Calculated properties

Compound  Functional  Result  observed
alpha-copper indium diselenide  r²SCAN+rVV10  formation energy -0.5 eV atom⁻¹  formation enthalpy -0.52 eV/atom
tetragonal beryllium sulfate  GGA-PBE  volumetric mass density 2.36 g/cm3; energy relative to competing phases -190 meV atom⁻¹; energy of cohesion 5.03 eV atom⁻¹  density 2.443 g/cm³ (tetragonal)